Simulation summary

Within r2SCAN+rVV10 with HSE06 band edges, V₃Ge(110) (Pm-3n) on a ZnSe(110) (F-43m) substrate (remark: this method failed a lab check: a barrier's change between two metals on one substrate) is found to have an electron barrier height of 0.277 eV and a hole barrier height of 2.06 eV.